DFT results

As7Ga8P (F-43m) was studied in ensemble Monte Carlo (on r2SCAN's valleys corrected by HSE06), where its mean electron velocity over the first 50 nm of travel (E = 100 kV/cm) equals 4.65 10⁷ cm/s and its electron drift velocity at 100 kV/cm equals 0.77 10⁷ cm/s.

CaTe3Zn2 (Cc) was studied in ensemble Monte Carlo (on r2SCAN's valleys corrected by HSE06), where its mean electron velocity over the first 50 nm of travel (E = 100 kV/cm) equals 2.11 10⁷ cm/s and its electron drift velocity at 100 kV/cm equals 0.63 10⁷ cm/s.